Simulation summary

α-quartz silica, (K_{i} + Zr_{Si}) complex, charge 0, spin 1/2, about C1 symmetry, nucleus: K with 8 O at 2.43 to 3.04 Å, part of the defect, 3.22 Å from the atom with the most spin
functional: DFT-HSE06
remark: this charge is never the stable one; the isotropic part lacks core polarization
Fermi contact hyperfine coupling of ³⁹K: 4.53 MHz
anisotropic ³⁹K hyperfine constant b (A∥ = a + 2b): 0.26 MHz